Computed values

- alpha-quartz SiO2, Sn_Si-Al_Si associate, net spin 2 μB at charge +1 and 1 μB at charge 0, in a metastable form at charge 0: HSE06 (remark: such values missed their lab check) effective phonon energy ħΩ in charge state +1, along the +1/0 configuration coordinate 18 meV, relaxation energy in charge state 0, from the equilibrium geometry of charge state +1 1.33 eV, Huang–Rhys factor in charge state 0, starting from the geometry of charge state +1 45, effective phonon energy ħΩ in charge state 0, along the +1/0 configuration coordinate 24 meV, emission bandwidth at 0 K for electron capture by a center of charge +1 0.58 eV
- rutile TiO2, point defect Al_Ti, net spin 1 μB at charge 0 and 0 μB at charge -1: HISS (remark: depends on the cell's size; such values missed their lab check) effective phonon energy ħΩ in charge state 0, along the 0/-1 configuration coordinate 34 meV, relaxation energy in charge state -1, from the equilibrium geometry of charge state 0 1.64 eV, Huang–Rhys factor in charge state -1, starting from the geometry of charge state 0 42, effective phonon energy ħΩ in charge state -1, along the 0/-1 configuration coordinate 35 meV, emission bandwidth at 0 K for electron capture by a center of charge 0 0.58 eV
- wurtzite GaN (P63mc), Ca on Ga's site next to P on N's site, net spin 0 μB at charge +1 and 1 μB at charge 0, in a metastable form at charge 0: r2SCAN (remark: one vibration describes it poorly; such values missed their lab check) effective phonon energy ħΩ in charge state +1, along the +1/0 configuration coordinate 40 meV, effective phonon energy ħΩ in charge state 0, along the +1/0 configuration coordinate 23 meV
- ordered Hf0.5Zr0.5O2 (Pc, No. 7), H_i-Mg_Hf associate, net spin 1 μB at charge 0 and 0 μB at charge -1, in a metastable form at charge 0: DD-r²SCAN (remark: one charge is never the lowest (negative U); such values missed their lab check) effective phonon energy ħΩ in charge state 0, along the 0/-1 configuration coordinate 29 meV, relaxation energy in charge state -1, from the equilibrium geometry of charge state 0 1.84 eV, Huang–Rhys factor in charge state -1, starting from the geometry of charge state 0 53, effective phonon energy ħΩ in charge state -1, along the 0/-1 configuration coordinate 31 meV, emission bandwidth at 0 K for electron capture by a center of charge 0 0.62 eV